Calculated properties

* NbMo5Pt2 [P-4m2]: DFT-PBEsol heat of formation -0.18 eV per atom
* Mg2ZnO3 [Cmc21]: DFT-PBEsol heat of formation -2.31 eV per atom
* MnP-type nickel monosilicide: DFT-PBEsol heat of formation -0.59 eV per atom; vs experiment: formation enthalpy -20.5 kcal/mol (298 K, listed as formation energy)
* V2Pd2C [R-3m]: PET-MAD-S 1.6 (machine-learned potential) heat of formation -0.45 eV per atom